Simulation summary

Q: What does hybrid DFT (HSE06) give for a (101)-oriented surface of tetragonal BeAg2I4 in I-42m, no. 121 (5.6 Å thick)?
A: The surface energy is 0.06 J/m².

Q: What does PET-OMAD-S (machine-learned potential) give for rhombohedral Ba$_{8}$Sr$_{6}$Ir in R$\bar{3}$, #148?
A: The elastic constant C44 is 5.72 GPa, the Poisson's ratio (Hill average) is 0.216, the longitudinal speed of sound in a polycrystal is 2.218 km/s, the transverse speed of sound in a polycrystal is 1.335 km/s and the elastic Debye temperature is 116.6 K.